DFT results

bare amorphous InGaZnO4, C atom (in CH3; bonded to 3 H, and to O of the surface) of reacted AlMe2Cl (split into CH3AlCl (on O) and CH3 (on O)), coverage 0.86 per nm² | PBEsol ΔSCF on r²SCAN+rVV10 geometries (remark: not checked against measurements; one small patch, and a learned potential made the glass; other products may be lower) | ΔBE(C 1s) vs. C bonded to 3 H and Al in AlMe2Cl(g) 2.40 eV
hcp Ru (11-22)[1-100] symmetrical tilt grain boundary containing N, interstitial, 4.23 solute atoms per nm² | DFT (r2SCAN) | minimum N-Ru distance 1.90 Å | nitrogen solute charge by Bader partitioning -1.07 e | grain boundary expansion relative to the clean boundary, measured along the boundary normal 0.22 Å
α-cristobalite SiO2(101) terminated by 4.9 non-geminal single silanol groups per nm², reaction Hf-O-H* + Sn(NMe2)4 → Hf-O-Sn(NMe2)3* + HNMe2 (next cycle's ligand exchange; following O-H* + HfCl4 → O-HfCl3* + HCl and then O-HfCl3* + H2O → O-HfCl2(OH)* + HCl and then O-HfCl2(OH)* + H2O → O-HfCl(OH)2* + HCl and then O-HfCl(OH)2* + H2O → O-Hf(OH)3* + HCl; the grafted Hf is bonded to one O and one OH of the surface), 1.63 nm² cell | transition-state theory on ωB97M-V//r²SCAN+rVV10 (remark: r2SCAN+rVV10 missed its lab check on barriers; the products lie above the transition state) | log10 of the rate constant in s⁻¹ from the adsorbed state at 100 °C 11.5 | log10 of the rate constant in s⁻¹ from the adsorbed state at 200 °C 11.8 | log10 of the rate constant in s⁻¹ from the adsorbed state at 300 °C 12.0 | log10 of the rate constant in s⁻¹ from the adsorbed state at 400 °C 12.1
diamond cubic Si in Fd-3m, Mn on Si's site, in its lowest form at each charge | DFT (r2SCAN) | elastic dipole P at charge +1, Fermi level at the valence band maximum, with Pij = P δij (positive for expansion of the host) 1.8 eV
Mo(CO)6 adsorbed on the Mo(110) surface precovered with 11.4 × 10^14 O atoms/cm², 1.75 nm² cell | rev-vdW-DF2 (remark: the layer rearranges into a higher form than its reference, and a lower one may exist; the layer has a lower arrangement that the search missed) | net QTAIM charge on the adsorbate -2.06 e | change in surface work function after adsorption -0.10 eV | highest harmonic vibrational frequency of the adsorbate 2054 cm^-1
a free-standing (100) film of 6 cation layers cut from monoclinic (P21/c) HfO2, with 3 H2O taken up on each face per 27 Å² cell | one-shot HSE06 on r²SCAN+rVV10 orbitals and geometries (remark: this method missed its lab check; some molecules are loosely bound and turn easily; sensitive to the arrangement of H; the k-mesh can miss a band edge) | bulk-based ionization potential (IP) of the surface with higher E_vac 8.47 eV | ionization energy from the bulk VBM at the surface with the lower vacuum level 7.24 eV
CH2CHCH on Cu(111) | rev-vdW-DF2 | shortest C–Cu bond length between adsorbate and surface 1.97 Å | max. C-H bond length (adsorbate) 1.11 Å | max. C-C bond length (adsorbate) 1.45 Å
fluorosilicate glass (SiOF) with 7% F (modelled as Si36F8O68), reaction Si-O + H2O → Si-OH + H-O of one molecule with one Si-O bond, at one 1.62 Å bond picked for a low transition state, with the attacked Si bonded to 1 F and 3 O, and the leaving O to 2 Si at an angle of 135° to the bond | r²SCAN+rVV10 (remark: this method missed its lab check on reaction energies; the glass is a bond-switching model) | Gibbs free energy of reaction at 25 °C with each gas at 1 bar 0.13 eV | Gibbs free energy of reaction at 400 °C with each gas at 1 bar 0.72 eV | Gibbs free energy of reaction at 900 °C with each gas at 1 bar 1.44 eV
amorphous Al2O3 with 7.2 OH per nm², reaction CoCp(CO)2 → Co(C5H5)(CO)* + CO (CoCp(CO)2 = dicarbonyl(cyclopentadienyl)cobalt), 1.11 nm² cell | r²SCAN+rVV10 (remark: this method missed its lab check on barriers; includes a surface proton's move; one patch of a glass that a learned potential made; the slab has a lower form) | energy barrier with respect to the adsorbed state 1.62 eV
β-Si3N4(0001) with mixed NH2 (6.0 per nm²) and NH (6.0 per nm²) termination, reaction N-SiH2Cl* + N2H4 → N-SiH2(NHNH2)* + HCl (co-reactant's ligand exchange; following N-H* + SiH2Cl2 → N-SiH2Cl* + HCl; the grafted Si is bonded to one NH of the surface), 1.50 nm² cell | ωB97M-V//r²SCAN+rVV10 (remark: r2SCAN+rVV10 missed its lab check on barriers) | activation energy with respect to the adsorbed reactant 0.56 eV | relative energy of the transition state (zero = separated reactants) 0.11 eV